Calculated properties

EAM (force field) gives the Mo-Cu-Au compound MoCu2Au2 [P-3m1] (at the lattice parameters of MoPd2Au2) (remark: without LO-TO splitting) an ω_max(Γ) of 169 cm^-1.
DFT-HSE06 gives barium strontium tin sulfide (Ba3SrSn2S8) [C2] a heat of formation of -1.59 eV per atom.
DFT-r2SCAN gives indium aluminum phosphide (InAl3P4) [P3m1] ([0001]–[1-100] shear strain: +4.5%) a static dielectric constant κ of 10.2.
DFT-r2SCAN gives Al5P4As [Imm2] a longest Al–X distance (X = first-shell neighbor) of 2.446 Å.